Calculated properties

When Hf6W3Mo2Re6Zn in C2 is calculated with DFT (r2SCAN), the density is 15.91 g/cm³, the energy above competing phases is 19 meV/atom, the cohesive energy is 6.98 eV/atom and the states at Fermi level is 0.53 per eV per atom. We ran r2SCAN+rVV10 on AcTe in Fm-3m and found that its energy of formation is -1.77 eV/atom. We ran hybrid DFT (HSE06) on Ba₄Sc₆O₁₃ in Iba2 and found that its calculated band gap is 4.86 eV. When BaSc₄Ru₂Sb in Cmcm (non-spin-polarized) is calculated with r2SCAN+rVV10, the volume is 23.8 Å³/atom. When W₁₆Mo₁₅Ru in Cm is calculated with DFT (r2SCAN), the density is 14.79 g/cm³, the energy above competing phases is 34 meV/atom, the cohesive energy is 6.80 eV/atom and the states at Fermi level is 0.63 per eV per atom. We ran DFT (r2SCAN) on BeSi₁₆C₁₃N₂ in Pm and found that its net moment is 0.00 μB/atom. When GaBAs₂ in Pna2₁ is calculated with hybrid DFT (HSE06), the calculated band gap is 1.48 eV. When Li₂H₃IO₆ in P6₃ is calculated with hybrid DFT (HSE06), the calculated least direct gap is 4.84 eV. We ran DFT (r2SCAN) on Mg₄Ta₆Mo₆InGeC₉ in C2/m and found that its energy of formation is -0.38 eV/atom. We ran DFT (r2SCAN) on the (100) surface of MnIr₃Ga₂ in Immm and found that its work function is 5.01 eV. When CdIn₂GeN₄ in I-4 is calculated with DFT (r2SCAN), the energy of formation is -0.06 eV/atom. We ran r2SCAN+U on Ca₁₀NiCr₉O₄₀ in I-4m2 and found that its calculated band gap is 0.96 eV. When FeVO₄ (iron vanadate) in P-1 (element: Li) is calculated with r2SCAN+U, the capacity on filling it with Li is 151 mAh/g. We ran HSEsol on Hg₈Cd₇PdO₁₆ in P2₁/c and found that its density is 9.22 g/cm³ and its energy above competing phases is 35 meV/atom. When Ni₂GeMoRe₂O₁₄ in P-31c is calculated with r2SCAN+U+rVV10, the largest atomic moment is 1.71 μB, the magnetisation is 0.00 T and the lead of parallel spins over the best other order is -2 meV per magnetic atom. We ran HSE06 with spin-orbit coupling on In₂IBr in Amm2 and found that its excess of the least direct gap over the band gap by HSE06 with spin-orbit coupling is 0.28 eV and its narrowing of HSE06's band gap by spin-orbit coupling is 0.10 eV.